r2SCAN ΔSCF on r2SCAN+rVV10 geometries run on OH-terminated α-cristobalite SiO2(101) bearing 4.9 single Si–OH groups per square nanometer, C atom (in C16H42N4Zr; bonded to 2 H, N and C; one of 8 alike) of reacted Zr(NEt2)4 (turned into C16H42N4Zr (with H2 from the slab, on O)), 0.61 nm⁻² coverage (remark: not checked against measurements; other products may be lower) finished: core-level C 1s binding-energy shift (relative to C bonded to 2 H, N and C in gaseous Zr(NEt2)4, a mean over 8 such atoms) = 0.96 eV, initial-state part of the C 1s shift (relative to C bonded to 2 H, N and C in gaseous Zr(NEt2)4, a mean over 8 such atoms) = 1.56 eV, final-state (screening) part of the C 1s shift (relative to C bonded to 2 H, N and C in gaseous Zr(NEt2)4, a mean over 8 such atoms) = -0.60 eV